OFR2 predicts that Al₂Cr₃MoC₂ (space group P3m1, #156) (+1% biaxial strain in the (10-10) plane) has a density of states within about 0.2 eV of the Fermi level of 0.764 states/eV per atom.

DFT-PBEsol gives BaPbAu2As2 (space group P-3m1) (-0.8% biaxial strain in the (11-20) plane) a density of states within about 0.2 eV of the Fermi level of 0.155 states/eV per atom, an energy relative to the unstrained cell of 1.064 meV/atom and a mean in-plane stress, positive in tension of -0.850 GPa.

hybrid DFT (HSE06) gives BiIn₄Au₅ (space group P3m1, #156) a density of states within about 0.2 eV of the Fermi level of 0.321 states/eV per atom.

TPSS predicts that BiCaSeS (space group R3m, #160) has a density of states within about 0.2 eV of the Fermi level of 0.564 states/eV per atom and a mean Fermi velocity of 4.055 10⁵ m/s.